With transition-state theory on r²SCAN+rVV10 with PBEsol's prefactor, we obtain for an isolated Sn adatom at the B-type step (triangular microfacet) on Pd(111) (remark: this method missed its lab check on barriers; the slab's magnetism may be an artefact) a rate per path of hopping along the step's foot (25 °C) of 17000 s⁻¹, a rate per path of hopping along the step's foot (100 °C) of 720000 s⁻¹, a rate per path of hopping along the step's foot (250 °C) of 5e+07 s⁻¹ and a rate per path of hopping along the step's foot (400 °C) of 5.2e+08 s⁻¹. With transition-state theory on r²SCAN+rVV10, we obtain for an isolated magnesium adatom at a B step on Mg(0001) (remark: this method missed its lab check on barriers) a rate per path of hopping along the step's foot (25 °C) of 8e+09 s⁻¹, a rate per path of hopping along the step's foot (100 °C) of 2.5e+10 s⁻¹ and a rate per path of hopping along the step's foot (250 °C) of 9.5e+10 s⁻¹.